HSE06 at r²SCAN's lattice gives Zr on Al's site next to interstitial H in α-Al2O3 in R-3c (charge -2, C3 symmetry, local vibrational mode: the 2nd highest of 2, a bend or wag of H across its bonds to Al and Zr, 2-fold degenerate) a harmonic vibrational wavenumber of 1135 cm-1.